According to r²SCAN, Ba2Cu2Al in No. 71 has a unscreened plasma energy of free electrons of 3.33 eV, a least unscreened plasma energy over polarisations of 2.53 eV, a lowest plasmon of 8.78 eV, a plasmonic quality −ε1/ε2 at 633 nm of 0.33, a sunlight absorbed by an opaque piece of 43 % and a daylight through a 10 nm film of 36 %.
According to r²SCAN, YFe4Zn in No. 216 has a unscreened plasma energy of free electrons of 3.46 eV, a lowest plasmon of 10.52 eV, a plasmonic quality −ε1/ε2 at 633 nm of 0.21, a sunlight absorbed by an opaque piece of 38 %, a daylight through a 10 nm film of 24 % and a mean interband ε2 from 800 to 2500 nm of 51.
According to r²SCAN, LaMg14Al in No. 38 has a unscreened plasma energy of free electrons of 4.13 eV, a least unscreened plasma energy over polarisations of 3.11 eV, a lowest plasmon of 11.14 eV, a plasmonic quality −ε1/ε2 at 633 nm of 1.5, a sunlight absorbed by an opaque piece of 18 % and a daylight through a 10 nm film of 21 %.
According to r²SCAN, YNi4Ge2 in No. 136 has a unscreened plasma energy of free electrons of 3.32 eV, a least unscreened plasma energy over polarisations of 2.87 eV, a lowest plasmon of 17.10 eV, a plasmonic quality −ε1/ε2 at 633 nm of 0.31, a sunlight absorbed by an opaque piece of 39 % and a daylight through a 10 nm film of 28 %.
At the r2SCAN+rVV10 level, Au2SnTe3 in No. 164 shows a unscreened plasma energy of free electrons of 4.70 eV, a least unscreened plasma energy over polarisations of 4.56 eV, a lowest plasmon of 15.82 eV, a plasmonic quality −ε1/ε2 at 633 nm of 0.94, a sunlight absorbed by an opaque piece of 25 % and a daylight through a 10 nm film of 19 %.
According to r²SCAN, Ca2Pd4Ga3Al in No. 115 has a unscreened plasma energy of free electrons of 4.73 eV, a least unscreened plasma energy over polarisations of 4.24 eV, a lowest plasmon of 11.22 eV, a plasmonic quality −ε1/ε2 at 633 nm of 1.4, a sunlight absorbed by an opaque piece of 27 % and a daylight through a 10 nm film of 39 %.
According to r²SCAN, Nb2Pd2Pt in No. 71 has a unscreened plasma energy of free electrons of 5.68 eV, a least unscreened plasma energy over polarisations of 3.61 eV, a lowest plasmon of 12.21 eV, a sunlight absorbed by an opaque piece of 38 %, a daylight through a 10 nm film of 20 % and a width of hyperbolic range of 0.00 eV.
According to r²SCAN, Zr2AuB2 in No. 65 has a unscreened plasma energy of free electrons of 5.40 eV, a least unscreened plasma energy over polarisations of 4.27 eV, a lowest plasmon of 17.22 eV, a sunlight absorbed by an opaque piece of 45 %, a daylight through a 10 nm film of 35 % and a width of hyperbolic range of 0.00 eV.
At the r²SCAN level, Zr3AgN in Cmcm shows a unscreened plasma energy of free electrons of 3.14 eV, a least unscreened plasma energy over polarisations of 2.68 eV, a lowest plasmon of 14.88 eV, a plasmonic quality −ε1/ε2 at 633 nm of 0.02, a sunlight absorbed by an opaque piece of 46 % and a daylight through a 10 nm film of 25 %.
According to r²SCAN, Ti8C3ON3 in No. 166 has a unscreened plasma energy of free electrons of 3.91 eV, a least unscreened plasma energy over polarisations of 3.72 eV, a lowest plasmon of 12.29 eV, a plasmonic quality −ε1/ε2 at 633 nm of 0.28, a sunlight absorbed by an opaque piece of 44 % and a daylight through a 10 nm film of 37 %.
At the r²SCAN level, YRuRhGa2 in I-4m2 shows a unscreened plasma energy of free electrons of 2.43 eV, a least unscreened plasma energy over polarisations of 2.02 eV, a lowest plasmon of 14.51 eV, a plasmonic quality −ε1/ε2 at 633 nm of 0.09, a sunlight absorbed by an opaque piece of 43 % and a daylight through a 10 nm film of 27 %.
According to r²SCAN, LaRh3SiB in No. 63 has a unscreened plasma energy of free electrons of 2.52 eV, a least unscreened plasma energy over polarisations of 2.03 eV, a lowest plasmon of 12.81 eV, a sunlight absorbed by an opaque piece of 49 %, a daylight through a 10 nm film of 26 % and a width of hyperbolic range of 0.00 eV.
At the r²SCAN level, Hf4CoZn3 in No. 123 shows a unscreened plasma energy of free electrons of 2.59 eV, a least unscreened plasma energy over polarisations of 2.01 eV, a lowest plasmon of 15.65 eV, a sunlight absorbed by an opaque piece of 46 %, a daylight through a 10 nm film of 20 % and a width of hyperbolic range of 0.00 eV.
At the r²SCAN level, YPt4Al3 in No. 166 shows a unscreened plasma energy of free electrons of 5.07 eV, a least unscreened plasma energy over polarisations of 3.66 eV, a lowest plasmon of 18.81 eV, a plasmonic quality −ε1/ε2 at 633 nm of 0.49, a sunlight absorbed by an opaque piece of 35 % and a daylight through a 10 nm film of 24 %.
At the r²SCAN level, Hf4AlC3 in No. 194 shows a unscreened plasma energy of free electrons of 3.35 eV, a least unscreened plasma energy over polarisations of 1.80 eV, a lowest plasmon of 17.99 eV, a sunlight absorbed by an opaque piece of 50 %, a daylight through a 10 nm film of 26 % and a width of hyperbolic range of 0.00 eV.
According to r²SCAN, Ti2Pd2Cu2InGa in No. 115 has a unscreened plasma energy of free electrons of 3.14 eV, a least unscreened plasma energy over polarisations of 2.91 eV, a lowest plasmon of 13.82 eV, a sunlight absorbed by an opaque piece of 49 %, a daylight through a 10 nm film of 34 % and a width of hyperbolic range of 0.00 eV.
At the r²SCAN level, Mg7Zn2In2 in No. 12 shows a unscreened plasma energy of free electrons of 5.79 eV, a least unscreened plasma energy over polarisations of 5.40 eV, a lowest plasmon of 11.34 eV, a plasmonic quality −ε1/ε2 at 633 nm of 1.7, a sunlight absorbed by an opaque piece of 15 % and a daylight through a 10 nm film of 16 %.
According to r²SCAN, Nb6MnGa2 in No. 189 has a unscreened plasma energy of free electrons of 3.62 eV, a least unscreened plasma energy over polarisations of 2.35 eV, a lowest plasmon of 19.81 eV, a sunlight absorbed by an opaque piece of 40 %, a daylight through a 10 nm film of 19 % and a width of hyperbolic range of 0.00 eV.
At the r²SCAN level, Lu3Pd4 in No. 148 shows a unscreened plasma energy of free electrons of 3.37 eV, a least unscreened plasma energy over polarisations of 3.29 eV, a lowest plasmon of 11.71 eV, a plasmonic quality −ε1/ε2 at 633 nm of 0.55, a sunlight absorbed by an opaque piece of 39 % and a daylight through a 10 nm film of 41 %.
At the r²SCAN level, Au2Ge2Bi in No. 139 shows a unscreened plasma energy of free electrons of 5.89 eV, a least unscreened plasma energy over polarisations of 4.01 eV, a lowest plasmon of 14.51 eV, a plasmonic quality −ε1/ε2 at 633 nm of 0.44, a sunlight absorbed by an opaque piece of 25 % and a daylight through a 10 nm film of 12 %.
According to r2SCAN+U+rVV10, Tl2CrBr4 in No. 139 has a unscreened plasma energy of free electrons of 1.72 eV, a least unscreened plasma energy over polarisations of 0.12 eV, a lowest plasmon of 1.16 eV, a width of clear window above plasmon of 2.89 eV, a sunlight absorbed by an opaque piece of 82 % and a daylight through a 10 nm film of 88 %.
At the r²SCAN level, LaGaSi2 in P-3m1 shows a unscreened plasma energy of free electrons of 3.84 eV, a least unscreened plasma energy over polarisations of 2.13 eV, a lowest plasmon of 14.33 eV, a plasmonic quality −ε1/ε2 at 633 nm of 0.00, a sunlight absorbed by an opaque piece of 44 % and a daylight through a 10 nm film of 27 %.
At the r²SCAN level, NbVCo in No. 74 shows a unscreened plasma energy of free electrons of 3.17 eV, a least unscreened plasma energy over polarisations of 3.10 eV, a lowest plasmon of 9.89 eV, a sunlight absorbed by an opaque piece of 37 %, a daylight through a 10 nm film of 13 % and a width of hyperbolic range of 0.00 eV.
At the r²SCAN level, Sc2AlB6 in No. 191 shows a unscreened plasma energy of free electrons of 4.52 eV, a least unscreened plasma energy over polarisations of 3.73 eV, a lowest plasmon of 20.72 eV, a sunlight absorbed by an opaque piece of 50 %, a daylight through a 10 nm film of 47 % and a width of hyperbolic range of 0.00 eV.